Compound  Space group  System  Theory  VBM depth below vacuum [eV]
warwickite-type MgGaO(BO3)  -  (210) surface plane, outermost layer 4 O, subsurface B, from the bulk band edges  HSE06  7.50
Ca3VN3 (010)  Cmcm, orthorhombic  outermost layer 3 Ca, subsurface 3 N, from the bulk band edges  HSE06  2.72
ordered Ba0.5Sr0.5CuSF (100)  P4mm, tetragonal  outermost layer BaCuSF, subsurface SrCuSF, from the bulk band edges  HSE06  3.52
CdGa4As4S (01-120)  R3m, rhombohedral  outermost layer S, subsurface CdGa4As4, from the bulk band edges  r2SCAN  5.22
bridgmanite (MgSiO3)  Pnma  (001) surface, ending in 2 O over O, from the bulk band edges  HSE06  8.33
Ag3TaTe4  P-43m  (111) surface, ending in 3 Ag over 4 Te, from the bulk band edges  r2SCAN+rVV10  5.84
LiBeAs (001)  P4/nmm, tetragonal  outermost layer Li, subsurface As, from the bulk band edges  r2SCAN  3.20
GeAs2Se4  R-3m  (10-14) surface, ending in Se over As, from the bulk band edges  r2SCAN+rVV10  4.99